{"formula": "rhombohedral PtN₂O₂", "sg": "R-3m", "case": "biaxially strained by +1.5% in the (0001) plane", "xc": "r²SCAN+D3(BJ)", "calculated bandgap energy [eV]": 1.74}
{"formula": "rhombohedral Hf₂Ti₃Ir", "sg": "R-3m", "xc": "vdW-DF3-opt2", "DOS near EF (about ±0.4 eV) [states/eV per atom]": 1.239}
{"formula": "rhombohedral BiGaF₆", "sg": "R-3", "case": "biaxially strained by +0.5% in the (11-20) plane", "xc": "r2SCAN meta-GGA", "min. optical phonon freq. at Γ (imag. as negative) [cm^-1]": 109.2}
{"formula": "monoclinic Ba₂SnGeO₆", "sg": "P2₁", "xc": "DFT (PBEsol)", "remark": "without LO-TO splitting", "highest-frequency Γ mode without LO–TO splitting [cm^-1]": 771}
{"formula": "tetragonal LaCuAu₂", "sg": "I4/mmm", "xc": "vdW-DF-C09", "min. optical phonon freq. at Γ (imag. as negative) [cm^-1]": 72.00}
{"formula": "orthorhombic Ba₃ZnO₄", "sg": "Cmmm", "xc": "r2SCAN meta-GGA", "average high-frequency dielectric constant": 4.269, "direction-averaged n(0)": 2.066}
{"formula": "Mg3ZnSTe3", "sg": "R3m", "case": "on the lattice of Cd3ZnSTe3", "xc": "B1WC", "calculated minimum direct energy gap [eV]": 2.144}
{"formula": "monoclinic Ac₄AsPH₄Br₂", "sg": "C2/m", "xc": "TM", "electron band mass [m0]": 0.36}
{"formula": "spinel CdGa₂O₄", "xc": "DFT (PBEsol)", "maximum zone-centre vibrational frequency of the computational cell [cm^-1]": 693.3}
{"formula": "monoclinic Ag₂Ga₂STe₃", "sg": "C2", "case": "at 1.5 GPa", "xc": "SevenNet-l3i5 (machine-learned potential)", "atomic volume [Å3/atom]": 28.1}
{"formula": "tetragonal CaSc₂Au₃", "sg": "P4/mmm", "xc": "TM", "atomic volume [Å3/atom]": 20.4}
{"formula": "orthorhombic Li₃Nb₃FeOs₂Sn₃", "sg": "Imm2", "xc": "HSE06 hybrid DFT", "atomic volume [Å3/atom]": 15.1}